1. near-interface oxygen vacancy in a-La₂O₃/a-HfO₂, 2.2 Å from interface 2 in a-HfO₂, coordinated by 4 Hf: DFT-HSE06 (remark: one site in one model; a metastable level; this method missed its lab check; includes rebonding) vertical charge transition level above the VBM of amorphous La₂O₃ (charge +1 → 0) 4.34 eV, relaxation energy after the vertical transition from charge +1 to 0 1.12 eV, vertical charge transition level above the VBM of amorphous La₂O₃ (charge 0 → +1) 2.01 eV, relaxation energy after the vertical transition from charge 0 to +1 1.21 eV, ΔQ = (Σ m_i ΔR_i²)^½ between charge states +1 and 0 8.7 amu^½ Å